Simulation summary

compound  system  theory  nearest-neighbour O_ads–Rh_surf distance [Å]  intra-adsorbate O–H bond length [Å]
H2O(ads) on CO-precovered Rh(111) with a CO areal density of 9.9 × 10^14 cm⁻²  simulation cell of 1.01 nm² in the surface plane  rev-vdW-DF2  2.23  0.98